DFT results

| compound | case | theory | remark | quadrupole coupling C_Q of ⁶⁷Zn [MHz] | field-gradient asymmetry η |
|---|---|---|---|---|---|
| non-crystalline InGaZnO4 | Zn atom (bonded to 4 O; 3.91 Å from the defect) at an O vacancy (charge +2; the missing O was bonded to 2 Ga and 1 Zn; nearest metals Ga at 1.6 Å, Zn at 1.9 Å, Zn at 2.5 Å, Ga at 2.8 Å and Zn at 3.1 Å) | DFT-r2SCAN | such values missed their lab check; a learned potential made the glass; includes a lasting rearrangement of the glass | -24.1 | 0.61 |